Calculated properties

## amorphous mixed oxide of indium, gallium and zinc in the atomic proportions 2:1:1, O atom (bonded to 3 In; to 4 In without the defect; 2.24 Å from the defect) at an O vacancy (charge 0; the missing O was bonded to 3 In and 1 Ga; nearest metals In at 1.5 Å, In at 1.9 Å, Ga at 2.4 Å, In at 2.8 Å and Zn at 3.2 Å)
r²SCAN results
remark: such values missed their lab check; a learned potential made the glass; includes a lasting rearrangement of the glass
quadrupole coupling C_Q of ¹⁷O: 4.10 MHz
field-gradient asymmetry η: 0.49

## Ru(0001) (clean surface), reaction Ru(tmm)(CO)3 → C7H5O3Ru* + H* (by C-H scission; Ru(tmm)(CO)3 = tricarbonyl(trimethylenemethane)ruthenium) at a full inhibitor layer of hexanethiol (bound by HexSH → C6H13S* + ½ H2; 5.7 per nm²), less one molecule per cell,, in-plane cell area 1.57 nm², pressure of the gas 10 Pa
transition-state theory on r2SCAN+rVV10 results
remark: not checked against measurements; assumes that the H is carried off; with estimated vibrations
log10 of the net rate per site in s⁻¹, ignoring competing reactions (150 °C): -9.1
log10 of the net rate per site in s⁻¹, ignoring competing reactions (250 °C): -7.6
log10 of the net rate per site in s⁻¹, ignoring competing reactions (350 °C): -6.6

## InGaZnO4 in a low-density amorphous state at 4.75 g/cm³, In atom (neighbours O at 2.11, 2.13, 2.16 and 2.31 Å; nearest metal Zn at 2.77 Å; 2.84 Å from the defect) with the most spin in its sphere at an O vacancy (charge +1; the missing O was bonded to 2 In, 1 Ga and 1 Zn; nearest metals Ga at 1.9 Å, Zn at 2.4 Å, In at 2.7 Å, In at 2.8 Å and Zn at 3.4 Å)
LAK on r2SCAN geometries results
remark: a learned potential made the glass; this form is never the stable one in HSE06
net s spin on the atom (in its PAW sphere): 0.091 electrons
net p spin on the atom (in its PAW sphere): 0.073 electrons
net d spin on the atom (in its PAW sphere): 0.011 electrons

## aqueous-phase reaction between HF and Ge(GeH3)3(SiH2OH) forming SiH2F(OH) and GeH(GeH3)3, 1 M undissociated species in pure water, implicit solvent only
LC-ωPBE-D3(BJ)/SMD//B3LYP-D4 results
remark: checked against only a few measurements; the continuum hydrates HF too weakly
Gibbs energy of reaction at 25 °C: -109.8 kJ/mol

## CF3COOH on O-terminated TiN(111), with a full O layer occupying the next N layer's sites, undissociated, 1.08 molecules/nm²
r2SCAN+rVV10 results
remark: an idealized termination; at best metastable, as a reacted form is lower in r2SCAN+rVV10
net Bader charge on the adsorbate: -0.01 e
work function change on adsorption: 0.22 eV

## (0001)-oriented beta-Si3N4 with surface concentrations of 6.0 NH2/nm2 and 6.0 NH/nm2, reaction N-SiH2(NEt2)* + NH2 → N-SiH(NEt2)* + NH3 (hydrogen abstraction by a radical; following N-H* + SiH2(NEt2)2 → N-SiH2(NEt2)* + HNEt2; the grafted Si is bonded to one NH of the surface), in-plane supercell area of 1.50 nm²
HSE06-D3(BJ)//r2SCAN+rVV10 with a ωB97M-V cluster correction results
remark: not checked against measurements; no other adsorption site was searched
adsorption energy before reaction (negative if bound): -0.23 eV

## SiOCH, modeled as methylated amorphous SiO2 with 2.8 Si-CH3 and 1.4 OH per nm², MoCl5 adsorbed on a full inhibitor layer of acetic acid (bound by AcOH + OH* → C2H3O2* + H2O; 0.7 per nm²), A = 1.45 nm² per cell
rev-vdW-DF2//r2SCAN+rVV10 results
remark: not checked against measurements; one patch of a glass that a learned potential made; the slab may have a lower form
molecular adsorption energy (negative if bound): -0.45 eV

## bare Mo(110) slab, O atom (bonded to 3 Mo of the surface) of the adsorbed product of the step OMe* → O* + CH3* (earlier: OMe is adsorbed alone), θ = 0.89 nm⁻²
PBEsol ΔSCF on r2SCAN+rVV10 geometries results
remark: not checked against measurements; the product may have lower forms
core-level O 1s binding-energy shift (relative to O bonded to H and C in gaseous MeOH, after adding the adsorbate-free surface's work function): -3.90 eV

## Cu(111) (clean surface), bis(ethylcyclopentadienyl)ruthenium adsorbed on a full inhibitor layer of 2,2,6,6-tetramethyl-3,5-heptanedione (enol) (bound by Hthd → C11H19O2* + ½ H2; 1.3 per nm²), A = 1.48 nm² per cell
transition-state theory on optB88-vdW//r2SCAN+rVV10 results
remark: not checked against measurements; the inhibitors move aside, over an unknown barrier; with estimated vibrations
Arrhenius activation energy of molecular desorption (250 °C): 0.92 eV
log10 of the rate constant of molecular desorption in s⁻¹ (150 °C): 7.3
log10 of the rate constant of molecular desorption in s⁻¹ (250 °C): 9.4
log10 of the rate constant of molecular desorption in s⁻¹ (350 °C): 10.8

## the Σ11 (332)[1-10] symmetric tilt grain boundary in CsCl-type RhAl
r²SCAN results
radius of the largest interstitial hole, to the nearest nucleus: 1.98 Å

## gas-phase reaction ZrI(NMe2)3 → ZrI(NMe2)2 + NMe2
a collision-limit estimate on ωB97M-V//PBE0-D3(BJ) results
remark: not checked against measurements
log10 of an upper bound on the high-pressure rate constant in s⁻¹ (200 °C): -21.7
log10 of an upper bound on the high-pressure rate constant in s⁻¹ (300 °C): -14.4
log10 of an upper bound on the high-pressure rate constant in s⁻¹ (400 °C): -9.3

## fluorinated (-111) facet of m-HfO2 carrying 18.3 F per square nanometre, reaction Hf(NH3)* + 4 F* → Hf vacancy + HfF4(NH3)(g) at a top Hf atom (originally bonded to already come out onto the surface, 6.3 Å from its site, and has 6 F), after surface restructuring, in a cell of 1.31 nm²
ωB97M-V//r2SCAN+rVV10 results
remark: not checked against measurements; the surface has many rebuilt forms, and lower ones may exist; the surface is metastable, as it has a lower form
desorption energy of the etch product: 3.43 eV

## elemental gallium (#63)
r2SCAN + Boltzmann transport results
remark: the lattice has imaginary phonons at 295 K in one or more functionals
phonon-limited resistivity at 673 K (along a): 27.7 μΩ cm
phonon-limited resistivity at 673 K (along b): 23.4 μΩ cm
phonon-limited resistivity at 673 K (along c): 18.1 μΩ cm
phonon-limited resistivity at 673 K (averaged over directions): 22.4 μΩ cm

## a stack of MoS2, WS2 and WS2 (bottom to top) in AbA CaC AcA stacking, sites lettered from the bottom, anions in capitals, strained to a common lattice
r2SCAN+rVV10 results
remark: not checked against measurements
valence band maximum relative to the vacuum above (at Γ): -5.419 eV
share of the valence band maximum on layer 1 from the bottom: 17 %
share of the valence band maximum on layer 2 from the bottom: 60 %
share of the valence band maximum on layer 3 from the bottom: 23 %
conduction band minimum relative to the vacuum above (at K): -4.308 eV
share of the conduction band minimum on layer 1 from the bottom: 100 %

## LiTaO3 (R3c), LiNbO3-type structure, in biaxial tension in (10-10), equal strains in the plane, free along its normal
r²SCAN results
remark: not checked against measurements; in r2SCAN an instability sets in before the peak
ideal biaxial strength (first peak of the true stress): 13.4 GPa
engineering biaxial strain at the peak stress: 8 %
ratio of the ideal strength to the biaxial modulus: 0.043

## atomic O adsorbed on W(110)
rev-vdW-DF2 results
net Bader charge on the adsorbate: -1.12 e
work function change on adsorption (one adsorbate per 1.14 nm²): 0.02 eV
highest harmonic wavenumber of the adsorbate: 505 cm-1

## wurtzite AlN alloyed with Ca and Ti at 4.17% and 4.17% of the cation sites, respectively, unstressed, one Al44Ca2Ti2N48 SQS, uniform polarity inversion across the flat-layer hexagonal state
r2SCAN+rVV10 results
remark: this method missed its lab check; real films switch at far lower fields
intrinsic coercive field from the path's steepest slope (forward): 27.5 MV/cm
intrinsic coercive field from the path's steepest slope (backward): 27.5 MV/cm

## a-ZrO2, one N2 molecule
r2SCAN on r2SCAN+rVV10 geometries results
remark: not checked against measurements; a learned potential made the glass; for the intact gas, which may also react with the glass
solution energy at the lowest site (from the free gas, negative if bound, median over 5 cells): 1.46 eV

## Al3Ni (Pnma), Ni on Al's site, the 4c Al site
r²SCAN results
relaxation volume (192-site supercell): -3.7 Å³
distance from the defect atom to the nearest Al atom: 2.52 Å
displacement of the Ni defect atom from the center of its site: 0.26 Å
Bader charge of the Ni defect atom: -0.89 e

## reaction Rh(EtCp)(chd)* + O* → Rh(cyclo[CH2CHCHCHCHCH])(EtCp)* + OH* on Rh(111), chd: 1,3-cyclohexadiene
RPBE//rev-vdW-DF2 results
remark: this method puts whole depositions too far uphill
reaction energy (each species adsorbed separately): -0.62 eV

## gas-phase protolysis TiCpCl3 + CH3OH → Ti(CH3O)CpCl2 + HCl
transition-state theory with Eckart tunneling on r2SCAN-D4//ωB97X-D3(BJ) results
remark: the same calculation in ωB97M-V missed its lab check on rates
log10 of the rate constant in cm³ molecule⁻¹ s⁻¹ (100 °C, high-pressure limit): -19.0
log10 of the rate constant in cm³ molecule⁻¹ s⁻¹ (200 °C, high-pressure limit): -18.3
log10 of the rate constant in cm³ molecule⁻¹ s⁻¹ (300 °C, high-pressure limit): -17.8
log10 of the rate constant in cm³ molecule⁻¹ s⁻¹ (400 °C, high-pressure limit): -17.4

## uncoated Cu2O(111) substrate, ordered monolayer of the phosphonic acid C18H39O3P (R-PO(OH)2 → RPO3H* + H*, R = octadecyl, H* on a surface anion), 3.23 molecules per square nanometre, with 1 in the computational cell
rev-vdW-DF2 results
remark: this kind of calculation missed its lab check; such changes were mostly too negative; a non-stoichiometric surface may be more stable; includes a rearrangement of the surface
change in work function on coating (the step in the vacuum level, with no band bending): -0.89 eV

## V_C near the 4H-SiC/SiO2 interface, SiO2 on both polar faces, 1.3 Å beneath the SiO2-covered (0001) Si face of 4H-SiC, interface 1, site coordinated to 4 Si
TASK results
remark: one site in one model; includes a wider rearrangement of the stack; the same calculation in HSE06 missed its lab check
effective correlation energy U (charge -1): 0.06 eV

## indium(III) phosphide (#216), glide on (111) with slip vector 1/2[1-10], on the shuffle plane, hole density nh = 2×10²⁰ /cm³ (free carriers)
HSE06 on r2SCAN geometries results
remark: not checked against measurements
unstable stacking fault energy (relaxed only along the normal): 1057 mJ/m²

## wurtzite Al0.67Sc0.33N with Y on 8.33% of the cation sites, (0001) film at +2% biaxial strain, one quasi-random Al28Sc16Y4N48 cell
LDA results
remark: not checked against measurements
static permittivity perpendicular to c (at fixed strain): 10.72
static permittivity along c (at fixed strain): 17.76

## free-standing β-Ga2O3 (001) slab (C2/m phase) with 6 cation layers, hkl for a 12.2 × 3.0 × 5.8 Å cell, 2×1 in-plane cell, +1 NH3 per face per 37 Å²
r2SCAN+rVV10 results
remark: the same calculation in HSE06 missed its lab check; sensitive to the arrangement of H; the k-mesh can miss a band edge
ionisation energy (from the bulk band edge, mean of both faces): 6.70 eV

## gas-phase reaction MoOF4 + SiF(OH)(OSiH3)2 → Mo(OSiF(OSiH3)2)(OH)F4, second reactant: a molecular model of a silanol beside a fluoride; surface modeled: silica
r2SCAN-D4//ωB97X-D3(BJ) results
remark: not checked against measurements
activation enthalpy at 298 K (from separated reactants, singlet path): 59.8 kJ/mol

## H-terminated Si(111) with one H per top-layer Si atom, etch step (*Si)SiHCl2 + H(g) → *Si• + SiH2Cl2(g) (H• breaking the last Si-Si back bond), surface area of 1.15 nm² per cell
HSE06-D3(BJ)//r2SCAN+rVV10 with a CCSD(T) cluster correction results
remark: this method missed its lab check on barriers; no saddle was found; semilocal DFT tends to lower or remove radicals' barriers
overall barrier (largest rise from any state to a later one, desorption included): 0.34 eV

## wet-etch step in which HF in water breaks the Ga-P bond of the GaP cluster model Ga(OH)2(H2O)-PH2, +6 explicit H₂O, c(etchant) = 1 mol/L, metal first coordinates the entering group, alternative to the most favorable path found
ωB97M-V/C-PCM//B3LYP-D4 results
remark: this method missed its lab check; the metal has fewer neighbors than in many solids, so may react far more easily than its film; the metal may hold too few waters; ωB97M-V's barriers on metals are below measured ones
Gibbs energy barrier at 25 °C (largest rise from the reactants or any minimum reached first): 81.5 kJ/mol

## gas-phase reaction GeMeCl3 → GeMeCl2 + Cl
PBE0-D3(BJ) results
bond dissociation enthalpy at 298 K: 387.0 kJ/mol
reaction entropy at 298 K and 1 bar: 149 J/(mol K)

## H⁺ elimination from AlH(OH2)⁺ in vacuum to yield Al(OH2)
ωB97M-V//ωB97X-D3(BJ) results
remark: not checked against measurements; a structure keeps a stray imaginary mode
dissociation energy at 0 K: 9.74 eV

## COOH* → CO2* + H* on Al/Ni-terminated NiAl(110)
harmonic transition-state theory on RPBE//rev-vdW-DF2 results
log10 of the forward rate constant in s⁻¹ (200 °C): 1.1
log10 of the forward rate constant in s⁻¹ (300 °C): 3.1
log10 of the forward rate constant in s⁻¹ (400 °C): 4.5
log10 of the backward rate constant in s⁻¹ (300 °C, per site at unit coverages): 0.8